First-principles data

compound; symmetry; system; method; remark; result
SrPtZnAl2; I4mm; -; DFT-PBEsol; -; "basal-plane ρλ 9.721 10⁻¹⁶ Ω m²; ρ × λ parallel to the c axis 17.05 10⁻¹⁶ Ω m²; Poisson's ratio (Hill) 0.316; polycrystalline longitudinal sound velocity 4.199 km s⁻¹; aggregate shear-wave velocity V_S 2.180 km s⁻¹; Debye temperature from elastic constants 268.1 K"
Ni2AgZn; Fm-3m; at 16 GPa; CHGNet 0.3.0 (machine-learned potential); -; average volume per atom 12.2 Å3/atom
HgTe5Zn4; R3m; at 0.5 GPa; DFT (LDA); -; average volume per atom 28.9 Å3/atom
Cu2Se3SnTeZn; Cm; +2.4% biaxial strain in the (001) plane; DFT-r2SCAN; -; average volume per atom 24.9 Å3/atom
YGaAl2N4; Pmm2; +2.4% uniaxial strain along [010]; DFT-r2SCAN; -; static ε_r 10.8
SrCaAsCl; R3m; -; TASK; -; electron band mass 0.50 m_0
AuPd3; Cmmm; -; DFT-r2SCAN; doubtful; ⟨v_F⟩ 2.833 10⁵ m/s
CSi4Sn; Imm2; -; PET-OMat-S (machine-learned potential); -; average volume per atom 18.8 Å3/atom
RbBaBO3; C2/m; -; DFT-HSE06; doubtful; harmonic average of the effective mass of holes over crystal directions 3.875 m_0
Cd2P3SbSn2; C2; +4.5% biaxial strain in the (010) plane, other dimensions held; HISS; -; calculated energy gap 0.70 eV
Ti3CuAl2; P2/m; -; EAM (force field); -; average volume per atom 16.4 Å3/atom
O3Pt2S3Si2; Cm; -; r²SCAN+rVV10; -; "crystallographic density D_x 5.989 g/cc; mean distance to the closest neighbouring atom 1.896 Å; unit-cell parameter a 12.51 Å; lattice parameter b 3.165 Å; unit-cell edge length c 8.719 Å; β angle of the conventional unit cell 108.5 °"
BaITe; Immm; -; DFT-r2SCAN; without LO-TO splitting; highest optical phonon frequency at Γ 187 cm⁻¹
AgCdMg2Sn4Sr2; C222; -; PET-MAD-S 1.6 (machine-learned potential); -; enthalpy of formation -0.48 eV/atom
wurtzite ZnO; P63mc; -3% biaxial strain in the (10-10) plane; Tersoff (force field); -; lowest q = 0 optical phonon frequency ν_opt (minus sign if imaginary) 159.9 cm⁻¹
Ir4NiSi2; R-3m; +4.5% biaxial strain in the (0001) plane, other dimensions held; PBEsol+DMFT; -; "largest screened d-shell local moment in the paramagnetic phase 0.255 Bohr magnetons; largest instantaneous d-shell moment m_inst 1.060 Bohr magnetons; quasiparticle mass enhancement 1.292"
B6MoW2; R-3m; -; DFT-PBEsol; -; average volume per atom 8.7 Å3/atom
AlIn3P4; Pm-3m; -; DFT-PBEsol; -; average volume per atom 19.4 Å3/atom
TiCo4Cu3; I4/mmm; -; DFT-r2SCAN; doubtful; "density of electronic states g(E) within roughly 0.2 eV on either side of the Fermi level 0.492 states/eV per atom; spin polarisation in the vicinity of the Fermi level -45.69 %; arithmetic mean of the Voigt and Reuss shear moduli 73.35 GPa; E_Hill 192.6 GPa; C11 226.1 GPa; C12 181.7 GPa"
AuGa5Zr3; P-62m; -; PET-OMat-S (machine-learned potential); -; average volume per atom 18.3 Å3/atom
AlCuNiPt; Pmmm; -; PBEsol+DMFT; -; "largest screened d-shell local moment in the paramagnetic phase 0.054 Bohr magnetons; largest instantaneous d-shell moment m_inst 0.972 Bohr magnetons; quasiparticle mass enhancement 1.233"
Ga2GeZr; P4/mmm; -; DFT-r2SCAN; -; calculated energy gap 0.00 eV
CaIn2O4; Cmcm; +0.5% biaxial strain in the (100) plane; r²SCANh; -; average volume per atom 12.6 Å3/atom
B2GaNP2; P3m1; -; SCAN; -; electron band mass 0.24 m_0
CSi7; P-4m2; at 15 GPa; rMS-RPBEl; -; density of electronic states g(E) within roughly 0.2 eV on either side of the Fermi level 0.053 states/eV per atom
AlAsGa3N3; Pm; -; rVV10; doubtful: it includes the strain energy of another functional's geometry; enthalpy of formation -0.33 eV/atom
GePb3Se4; P4/mmm; -; PET-OMat-S (machine-learned potential); -; bulk modulus B 49 GPa
Cd4Mg2SSe4Te; C2/m; -1.5% biaxial strain in the (001) plane; LC-ωPBE; doubtful; calculated energy gap 4.76 eV
Cr2SiMoC4; P3m1; on the lattice of Ti2SiMoC4; PET-OMat-S (machine-learned potential); -; lowest q = 0 optical phonon frequency ν_opt (minus sign if imaginary) 88.67 cm⁻¹
AlIn2Sc3; P4/mmm; -; MACE-MPA-0 (machine-learned potential); -; "C44 56.24 GPa; Poisson's ratio (Hill) 0.251; polycrystalline longitudinal sound velocity 4.845 km s⁻¹; aggregate shear-wave velocity V_S 2.793 km s⁻¹; Debye temperature from elastic constants 330.9 K"
BBaBrO3Pb; P3; -1.2% biaxial strain in the (0001) plane; HSE06+BSE; -; "electron–hole binding energy of the lowest direct excitonic state 1.097 eV; E_opt (first bright exciton) 4.313 eV; n(589 nm) with excitonic effects 1.999"
InS; F-43m; -; MS-B86bl; -; "density of electronic states g(E) within roughly 0.2 eV on either side of the Fermi level 0.578 states/eV per atom; ⟨v_F⟩ 4.636 10⁵ m/s"